Simulation summary

ZrNbNi₂Ge₄ (No. 99) by r2SCAN meta-GGA → magnetic moment 0.17 Bohr magnetons per atom
Fe₂HfSnO₆ (No. 1) by r2SCAN+U → magnetic moment 0.00 Bohr magnetons per atom